Calculated properties

We ran r2SCAN+U on In2MoO8Sb (Cmmm) (at T = 300 K) and found that its median group velocity of heat-carrying phonons along the direction of highest thermal conductivity is 3.2 km s⁻¹ and its median heat-carrier lifetime in the most thermally conductive direction is 12 ps. We ran r²SCAN on double perovskite InO6SbSr2 and found that its percent change in lattice parameter a per 1% change in volume is 0.30, its percent change in lattice parameter b per 1% change in volume is 0.36 and its percent change in lattice parameter c per 1% change in volume is 0.32. We ran r²SCAN on CoGa3 (P42/mnm) and found that its (s11 + s12) at T = 0 K is 4.73 1/TPa, its S13 at 0 K is -2.31 1/TPa and its S33 at 0 K is 8.99 1/TPa. When p-type conduction in zirconium ruthenium platinum antimonide Zr2RuPtSb2 (I-42d) is calculated with HSE06 with spin–orbit coupling, the (PF/τ)_max (300 K, abs(S) ≥ 100 μV/K) is 13 ×10¹⁰ W/(m K² s). We ran r²SCAN on Ba2F6OSn (Cc) (at T = 300 K) and found that its wavenumber below which vibrational modes carry 50% of the heat current is 41 1/cm and its wavenumber below which vibrational modes carry 90% of the heat current is 263 1/cm. When KYP4O12 (P21) is calculated with r²SCAN, the elastic constant C44 is 31.9 GPa, the elastic constant C55 is 54.1 GPa, the elastic constant C66 is 42.7 GPa, the elastic constant C15 is -8.6 GPa, the elastic constant C25 is -13.5 GPa and the elastic constant C35 is 3.0 GPa. We ran HSE06 with spin–orbit coupling on holes in Zn(NH3)CO3 (Pna21) and found that its Seebeck coefficient at 600 K and a carrier concentration of 1e+18 cm⁻³ is 791 μV/K, its Seebeck coefficient at 600 K and a carrier concentration of 1e+19 cm⁻³ is 592 μV/K, its Seebeck coefficient at 600 K and a carrier concentration of 1e+20 cm⁻³ is 395 μV/K and its Seebeck coefficient at 600 K and a carrier concentration of 1e+21 cm⁻³ is 202 μV/K. We ran r²SCAN on K2ZnCr4O14·2H2O (P-1) (remark: without LO-TO splitting) and found that its top zone-centre optical mode is 3544 1/cm. When the bismuth magnesium oxide BiMgO3 (R-3) is calculated with r²SCAN (remark: without LO-TO splitting), the top zone-centre optical mode is 586 1/cm. When conduction electrons in bismuth indium oxide BiInO3 (Pnma) is calculated with HSE06 with spin–orbit coupling, the Seebeck coefficient at 900 K and a carrier concentration of 1e+18 cm⁻³ is -729 μV/K, the Seebeck coefficient at 900 K and a carrier concentration of 1e+19 cm⁻³ is -531 μV/K, the Seebeck coefficient at 900 K and a carrier concentration of 1e+20 cm⁻³ is -335 μV/K and the Seebeck coefficient at 900 K and a carrier concentration of 1e+21 cm⁻³ is -150 μV/K. When Ra3In2O5Cl2 (I4/mmm) is calculated with r²SCAN, the max. phonon frequency is 712 1/cm, the highest zone-center longitudinal optical phonon frequency is 712 1/cm, the average phonon frequency is 209 1/cm, the first-moment Debye temperature is 401 K, the largest gap in the vibrational density of states (VDOS) is 87 1/cm and the zero-point energy correction is 38.9 meV per atom. When conduction electrons in PtSSi (Pca21) is calculated with HSE06 with spin–orbit coupling, the maximum power factor divided by relaxation time at 300 K is 8.1 ×10¹⁰ W/(m K² s), the maximum power factor divided by relaxation time at 600 K is 23 ×10¹⁰ W/(m K² s) and the maximum power factor divided by relaxation time at 900 K is 40 ×10¹⁰ W/(m K² s). We ran r2SCAN with spin–orbit coupling on p-type conduction in Sr-Cu-Bi compound SrCuBi (P63/mmc) (remark: The undoped crystal's own electrons and holes change the coefficient by 10 μV/K or more up to 10¹⁹ per cm³ at 300 K, up to 10²⁰ at 600 K and up to 10²⁰ at 900 K, and the second set's often at heavier doping and lower temperature too. Those values, of which some even have their sign reversed, hang on the overlap, and on giving electrons and holes the same relaxation time. r2SCAN can close a real gap) and found that its Seebeck coefficient at 900 K and a carrier concentration of 1e+18 cm⁻³ is -20 μV/K, its Seebeck coefficient at 900 K and a carrier concentration of 1e+19 cm⁻³ is -15 μV/K and its Seebeck coefficient at 900 K and a carrier concentration of 1e+20 cm⁻³ is 32 μV/K. When the lanthanum gallium chloride La3Ga4Cl (I4/mcm) is calculated with HSE06 with spin–orbit coupling, the intrinsic Seebeck coefficient along the a axis at 300 K is 4 μV/K, the intrinsic Seebeck coefficient along the a axis at 600 K is 10 μV/K, the intrinsic Seebeck coefficient along the a axis at 900 K is 16 μV/K, the undoped thermopower at 300 K with ∇T along c is -17 μV/K, the undoped thermopower at 600 K with ∇T along c is -22 μV/K and the undoped thermopower at 900 K with ∇T along c is -22 μV/K. When SrFe3O(PO4)3 (P21/m) is calculated with r2SCAN+U, the percent change in lattice parameter a per 1% change in volume is 0.62, the percent change in lattice parameter b per 1% change in volume is 0.15 and the percent change in lattice parameter c per 1% change in volume is 0.19. When GeRhTe3 (R-3) is calculated with r2SCAN+rVV10, the max. phonon frequency is 286 1/cm, the average phonon frequency is 143 1/cm, the first-moment Debye temperature is 274 K, the largest gap in the vibrational density of states (VDOS) is 44 1/cm, the zero-point energy correction is 26.6 meV per atom and the specific heat at constant volume at 298 K is 0.213 J g⁻¹ K⁻¹. We ran HSE06 with spin–orbit coupling on p-type conduction in barium gallium hydride BaGa2H2 (P-3m1) and found that its maximum power factor divided by relaxation time at 300 K is 2.5 ×10¹⁰ W/(m K² s), its maximum power factor divided by relaxation time at 600 K is 7.9 ×10¹⁰ W/(m K² s) and its maximum power factor divided by relaxation time at 900 K is 17 ×10¹⁰ W/(m K² s). We ran r2SCAN with spin–orbit coupling on conduction electrons in NaCl·2H2O (P21/c) and found that its Seebeck coefficient at 600 K and a carrier concentration of 1e+18 cm⁻³ is -489 μV/K, its Seebeck coefficient at 600 K and a carrier concentration of 1e+19 cm⁻³ is -294 μV/K and its Seebeck coefficient at 600 K and a carrier concentration of 1e+20 cm⁻³ is -121 μV/K. When the strontium lanthanum platinum arsenide SrLaPt2As2 (P-3m1) is calculated with r²SCAN, the Drude plasma frequency is 3.6 eV, the ⟨v_F²⟩^(1/2) is 0.76 ×10⁶ m/s, the D(EF) including both spins is 0.20 per eV per atom, the electron-phonon coupling parameter λep is 0.30, the λtr is 0.28 and the median phonon energy weighted by α_tr²F(ω)/ω is 10 meV. We ran r²SCAN on the strontium cadmium phosphide SrCd2P2 (P-3m1) and found that its specific heat at constant volume at 298 K is 0.314 J g⁻¹ K⁻¹. When F2O4SeSr2 (C2/c) is calculated with r²SCAN, the √⟨u_a²⟩ of O at 298 K is 0.124 Å, the root-mean-square displacement of oxygen atoms along b at 298 K is 0.122 Å, the u_rms of O along c at 298 K is 0.115 Å, the √⟨u_a²⟩ of F at 298 K is 0.120 Å, the root-mean-square displacement of fluorine atoms along b at 298 K is 0.111 Å and the u_rms of F along c at 298 K is 0.107 Å. We ran HSE06 with spin–orbit coupling on holes in Al5Sb3Te3 (Pmm2) and found that its maximum power factor divided by relaxation time at 300 K is 5.5 ×10¹⁰ W/(m K² s), its maximum power factor divided by relaxation time at 600 K is 11 ×10¹⁰ W/(m K² s) and its maximum power factor divided by relaxation time at 900 K is 16 ×10¹⁰ W/(m K² s). When delta′-SrSiO3 (P21/c) (at 300 K) is calculated with r²SCAN, the wavenumber below which vibrational modes carry 50% of the heat current is 55 1/cm and the wavenumber below which vibrational modes carry 90% of the heat current is 155 1/cm. When the copper nickel iron fluoride CuNiFeF6 (P42nm) is calculated with r2SCAN+U, the rms vibrational amplitude of copper along a single axis at T = 0 K is 0.042 Å, the rms vibrational amplitude of nickel along a single axis at T = 0 K is 0.041 Å, the rms vibrational amplitude of iron along a single axis at T = 0 K is 0.042 Å and the rms vibrational amplitude of fluorine along a single axis at T = 0 K is 0.064 Å.